DFT results

formula  symmetry  case  method  remark  result
Ba2MgAg2  P4/mbm  -  r²SCAN  -  density of states within about 0.4 eV of the Fermi energy 0.699 states/eV per atom
orthorhombic Ga<sub>2</sub>In<sub>3</sub>PSb<sub>4</sub>  #44  -  PET-OMAD-S (machine-learned potential)  -  volume 30.1 Å^3/atom
L12 Pd<sub>3</sub>Ti  -  Ru at the Ti position, sublattice concentration 1/8  MS-B86bl  -  density of states within about 0.4 eV of the Fermi energy 0.387 states/eV per atom; spin polarisation in the vicinity of the Fermi level -15.75 %; net spin magnetization integrated over the cell 4.016 μ_B; max. atomic spin moment m<sub>s</sub> 2.449 μ_B
monoclinic Co<sub>2</sub>RhFeN  #10  -  PBEsol+DMFT  -  largest persistent d-electron local moment in the paramagnet 2.428 μ_B; maximum instantaneous local moment of a d shell 2.722 μ_B
tetragonal Ni<sub>2</sub>Pt<sub>5</sub>Co<sub>2</sub>Fe(110)  #123  film thickness 5.7 Å  r²SCAN  -  magnetic moment 1.18 Bohr magnetons per atom
hexagonal GaNb<sub>2</sub>N  #194  neutral interstitial B atom, periodic cell with 32 atoms  GGA-PBEsol  -  density of states within about 0.4 eV of the Fermi energy 0.474 states/eV per atom
monoclinic Al<sub>7</sub>Ni<sub>4</sub>CoPt<sub>2</sub>  #6  -  TPSS  -  magnetic moment 0.05 Bohr magnetons per atom
cobalt(III) chloride (CoCl<sub>3</sub>)  -  neutral Cl on the Co site in a sheet, periodic cell with 32 atoms  GGA-PBEsol  -  height difference Δz between the highest and lowest atoms 3.562 Å; avg. 1NN radial relaxation around the defect (+ outward, − inward) 0.333 Å; maximum change in position of a host atom 0.698 Å
tetragonal RhFeSe<sub>2</sub>  #115  -  LDA  doubtful: it includes the strain energy of another functional's geometry  formation energy per atom -0.23 eV per atom
Hf3TiN4  C2/m  O substituting for N (site 1 of 5), 1 in 24  HSE  doubtful: it includes the strain energy of another functional's geometry  energy of substitution -1.10 eV
ZrTe5  Cmcm  Co substituting for Zr, 1 in 6  rVV10  doubtful: the moment doesn't fit the electron count, so bands are partly filled on this k-mesh  net spin magnetization integrated over the cell 3.5 μ_B; max. atomic spin moment m<sub>s</sub> 2.014 μ_B
hexagonal Ni<sub>3</sub>Ta<sub>2</sub>Ge  #194  -  r²SCAN  -  volume 13.1 Å^3/atom
ZrHfSSe<sub>3</sub>  -  neutral Se monovacancy (site 1 of 3) in a sheet, periodic cell with 48 atoms  r²SCAN+D3(BJ)-ATM  doubtful: the moment doesn't fit the electron count, so bands are partly filled on this k-mesh  net spin magnetization integrated over the cell 1.008 μ_B; max. atomic spin moment m<sub>s</sub> 0.068 μ_B
trigonal NbTiCAs  #164  neutral C on the Ti site, periodic cell with 32 atoms  GGA-PBEsol  -  density of states within about 0.4 eV of the Fermi energy 0.407 states/eV per atom
monoclinic Ni<sub>4</sub>Pt<sub>3</sub>CoFe  #8  -  HSE  -  calculated band-gap energy 0.00 eV
tetragonal BiAlLa<sub>6</sub>  #123  neutral Bi monovacancy, periodic cell with 32 atoms  HSE  -  density of states within about 0.4 eV of the Fermi energy 1.074 states/eV per atom